DFT results

- parallel InSe homobilayer undergoing a sliding-induced stacking transition from AbbA BccB to AbbA CaaC, under 8 GPa of vertical compressive stress, atomic planes lettered upward, capitals mark anions: LDA (remark: not checked against measurements) fixed lattice constant (a = a_monolayer) 3.951 Å, electrostatic potential step change (top − bottom, in vacuum) 44.6 mV, magnitude of ΔP_2D/2 on switching (out-of-plane dipole per unit area) 0.197 pC/m, sliding barrier ΔE 117.12 meV per unit cell, barrier height per unit area along the sliding path 8.662 meV/Å², ideal interlayer shear strength 1981 MPa
- reaction FSO3H(g) + e⁻ → SO2(OH)⁺(g) + F(g) + 2e⁻, parent molecule: fluorosulfonic acid: B2GP-PLYP-D3(BJ)//ωB97X-D3(BJ) (remark: not checked against measurements) thermodynamic energy threshold E_thr at 0 K 13.97 eV
- β-silicon nitride (P63/m), Cr_Si, spin-polarized, total moment 3 μB at charge state -1 and 4 μB at charge state -2: HISS + one-dimensional multiphonon theory with HSE06 coupling (remark: such values missed their lab check badly, and real capture can be far faster) electron-capture cross section of the -1 charge state at 300 K, direct multiphonon process 1.9e-22 cm²
- aqueous half-reaction [Sn(H2O)6]⁴⁺ + 2 e⁻ ⇌ [Sn(H2O)5]²⁺ + H2O: ωB97M-V/SMD//B3LYP-D4 with 12 explicit outer waters plus a DLPNO-CCSD(T) correction found without them (remark: the method's mean absolute error on like measurements is 0.09 V) standard reduction potential on the SHE scale 0.43 V
- Al (Fm-3m), Be on Al's site: RPBE + defect scattering theory residual resistivity increase per at.% of defects, dilute limit 0.161 μΩ cm per at.%
- Sb_5 cluster on α-cristobalite SiO2(101) with 4.9 single silanols per nm², lowest-energy structure found, unreacted with the surface: rev-vdW-DF2 (remark: the same calculation in r2SCAN+rVV10 missed its lab check) −E_form per atom of the adsorbed cluster, relative to isolated adatoms (positive = stable) 2.20 eV, dissociation energy for loss of one atom as an isolated adatom 1.61 eV, cohesive energy per atom of the adsorbed cluster, including its bonding to the surface, vs. free atoms (positive = bound) 2.39 eV, fragmentation energy into adsorbed clusters of 3 and 2 atoms 2.12 eV
- amorphous SiO2 network averaging 1/6 OH group per Si atom (model stoichiometry Si36O75H6), reaction Si-O + NH3 → Si-NH2 + H-O of one molecule with one Si-O bond, pre-reaction complex at a representative 1.62 Å Si–O bond, attacked Si coordinated by 4 O, leaving O by 2 Si at 137° to that bond: r2SCAN+rVV10 (remark: the glass is a bond-switching model) partial charge of the attacked silicon from Bader analysis 3.27 e, Bader effective charge of the departing O atom -1.63 e, Bader charge of the nitrogen from the molecule -1.21 e, transferred-H Bader charge 0.44 e
- Co cluster with 2 atoms on H-covered Si(111), at one H per top Si atom, lowest-energy structure found, surface reactions included: r2SCAN+rVV10 (remark: this method missed its lab check; it reacts with the surface, and a lower structure may well be missing; the reference is hcp Co, though this method puts fcc lower) energy per atom relative to the bulk metal 1.75 eV
- a-InGaZnO (In:Ga:Zn = 5:1:3), H atom (neighbours Zn at 1.74 Å (which has 5 O); nearest O at 2.42 and 2.48 Å) with the most spin in its sphere at interstitial H (charge 0; as H on metal; nearest metals Zn at 1.7 Å, In at 2.7 Å, In at 2.9 Å, Zn at 2.9 Å and In at 3.5 Å): r²SCAN (remark: a learned potential made the glass; the structure isn't a minimum in HSE06; this form is never the stable one in HSE06) isotropic part of the ¹H hyperfine tensor 999 MHz, smallest-magnitude principal value of the ¹H hyperfine tensor 997 MHz, principal hyperfine parameter A_ii of ¹H (second largest in magnitude) 999 MHz, A_max(¹H) (hyperfine principal value of largest magnitude) 1001 MHz
- Al2Lu (Fd-3m), V_Al-V_Lu divacancy: RPBE + transition-state theory with r2SCAN vibrations (remark: the same calculation in r2SCAN missed its lab check on diffusion in compounds) log₁₀ of the defect's own diffusivity (cm²/s, not multiplied by defect concentration) at 300 °C -8.6
- HF-induced splitting of Ge(SiH3)3-SiH3 (SiGe model cluster) at its Ge–Si bond under aqueous conditions, extra explicit H2O: 3, etchant: 1 mol/L, pathway: direct, no adduct: LC-ωPBE-D3(BJ)/SMD//B3LYP-D4 (remark: this method missed its lab check; the change with temperature is unreliable; ωB97M-V's barriers for Ge and SiGe are far above those from measured etch rates) per-bond log10 TST rate (rate in s⁻¹) for 1 M etchant at T = 80 °C -20.1
- melt-quenched amorphous InGaZnO4 (quench rate 3 K/ps), Ga atom (with a share of the trapped electrons; neighbours O at 1.90, 1.91 and 1.93 Å; nearest metal Zn at 2.38 Å; 2.76 Å from the defect) at interstitial H (charge -1; as a hydroxyl; nearest metals Zn at 2.5 Å, Ga at 2.7 Å, Ga at 2.8 Å, Zn at 2.8 Å and In at 2.9 Å): LAK on r2SCAN geometries (remark: such values missed their lab check; a learned potential made the glass; metals trap two of the electrons, and in HSE06 such forms are almost never as stable as charge +1) ⁷¹Ga quadrupole coupling constant (C_Q) -20.1 MHz, asymmetry parameter η of the electric field gradient tensor 0.61
- gas-phase dissociative electron attachment e⁻ + tBuCl → tBu⁻ + Cl, parent molecule: tert-butyl chloride: CCSD(T)//ωB97X-D3(BJ) (remark: not checked against measurements) thermodynamic energy threshold E_thr at 0 K 3.63 eV
- hydrogen-terminated germanium (110) with one Ge-H bond per top-layer atom, etch step (*Ge)(*GeH)2GeH + HCl(g) → (*Ge)(*GeH)2GeCl + H2(g) (HCl replacing H), 1.36 nm² slab model: HSE06-D3(BJ)//r2SCAN+rVV10 with a CCSD(T) cluster correction (remark: r2SCAN+rVV10 missed its lab check on barriers) barrier height ΔE‡ above the adsorbed pre-reaction complex 1.66 eV, transition state energy E_TS referenced to the free reactants 1.52 eV
- Al–ligand bond cleavage on Al-terminated γ-TiAl(110) (Al(CH3CH(CH2)CH3)2I* → Al(CH3CH(CH2)CH3)I* + CH3CH(CH2)CH3*): harmonic transition-state theory on rev-vdW-DF2 (remark: this method missed its lab check on barriers) log10(k_f/s⁻¹) at 200 °C 12.4, log10(k_f/s⁻¹) at 300 °C 12.4, log10(k_f/s⁻¹) at 400 °C 12.4, log10(k_rev/s⁻¹) at 300 °C, per site at unit coverages 9.8, reactive sticking coefficient at 300 °C (log10) 0.0
- monoclinic hafnium oxide (P21/c), Mo_Hf, spin-polarized, total moment 0 μB at charge state +2 and 1 μB at charge state +1: HSE06 (remark: such values missed their lab check) reorganisation energy λ for q = +2, starting at the q = +1 equilibrium geometry 0.90 eV, dimensionless Huang–Rhys coupling constant S for the defect relaxing in charge state +2 from its charge +1 geometry 18, effective vibrational energy ħΩ of the charge +2 state along the +2/+1 configuration coordinate 42 meV, reorganisation energy λ for q = +1, starting at the q = +2 equilibrium geometry 0.97 eV, dimensionless Huang–Rhys coupling constant S for the defect relaxing in charge state +1 from its charge +2 geometry 20, effective vibrational energy ħΩ of the charge +1 state along the +2/+1 configuration coordinate 42 meV